At the r2SCAN meta-GGA level, the point defect Si$_{Al}$ in Ga$_{3}$AlP$_{4}$ in P-43m (ordered phase of the alloy) shows a Bader charge of the Si atom in charge state +1 of 2.03 e.